DFT results

[PBE0] ordered Hf₀.₅Zr₀.₅O₂ [Pc, no. 7], vacancy on the hafnium sublattice paired with hydrogen in an interstitial position, an ordered alloy (remark: v_Hf can rearrange into a lower defect): binding energy (positive if they attract) (v_Hf(-2) + H_i(+1) → v_Hf–H_i(-1)) = 1.73 eV, binding energy (positive if they attract) (v_Hf(-4) + H_i(+1) → v_Hf–H_i(-3)) = 2.27 eV
[HSE] monoclinic HfO2 [P21/c], Si on Hf's site next to Y on Hf's site (remark: the host may rearrange around Si_Hf–Y_Hf(+1)): binding energy (positive if they attract) (Si_Hf(+1) + Y_Hf(0) → Si_Hf–Y_Hf(+1)) = 0.61 eV